Formula; Symmetry; System; Functional; Remark; E_f(q = 0, EF = E_VBM) [eV]; Formation energy for EF in the middle of the band gap [eV]
tetragonal BaTiO3; P4mm; Sn on Ti's site, in the growth that favours it most, with chemical potentials relative to the elements of 0 eV for Sn and -4.7 eV for Ti; r2SCAN with HSE06 band edges; "the perfect host is probably unstable at 0 K; not checked against measurements"; 0.11; 0.11